Computed values

## Sc₃Au₂Zn₄ in C2/m
DFT-r2SCAN results
lightness in the CIE L*a*b* color space: 76
CIELAB a*: 4
b* value: 3
chroma C*: 5

## Fe₂AlGe in P4/mmm
DFT-r2SCAN results
lightness in the CIE L*a*b* color space: 73
CIELAB a*: 4
b* value: 3
chroma C*: 5

## TiRh₂Zn in P4/mmm
DFT-r2SCAN results
lightness in the CIE L*a*b* color space: 80
CIELAB a*: 0.00
b* value: -5
chroma C*: 5

## Ca₂Ir₂InGa₃ in Cm
DFT-r2SCAN results
lightness in the CIE L*a*b* color space: 78
CIELAB a*: 3
b* value: 6
chroma C*: 7

## Na₃Cd₂IrO₆ in C2/m
DFT-r2SCAN results
lightness in the CIE L*a*b* color space: 46
CIELAB a*: -7
b* value: 2
chroma C*: 7

## Ca₂Au₃Al₄Ge in P4̄m2
DFT-r2SCAN results
lightness in the CIE L*a*b* color space: 80
CIELAB a*: 4
b* value: 3
chroma C*: 5

## CuAu₆Zn in P4/mmm
DFT-r2SCAN results
lightness in the CIE L*a*b* color space: 83
CIELAB a*: 17
b* value: 16
chroma C*: 23

## TiW₄Si₁₀ in I4/mmm
DFT-r2SCAN results
lightness in the CIE L*a*b* color space: 73
CIELAB a*: -1
b* value: -4
chroma C*: 4

## AgF in P2₁/m
DFT-r2SCAN results
lightness in the CIE L*a*b* color space: 47
CIELAB a*: 0.00
b* value: 2
chroma C*: 2

## La₃Rh₄Ga₄ in C2/m
DFT-r2SCAN results
lightness in the CIE L*a*b* color space: 76
CIELAB a*: 3
b* value: 0.00
chroma C*: 3

## Y3Mg3CuGe2 in P-62m
DFT-r2SCAN results
lightness in the CIE L*a*b* color space: 79
CIELAB a*: 0.00
b* value: 0.00
chroma C*: 0.00

## MgPdZn3 in P21/m
DFT-r2SCAN results
lightness in the CIE L*a*b* color space: 86
CIELAB a*: 3
b* value: 5
chroma C*: 6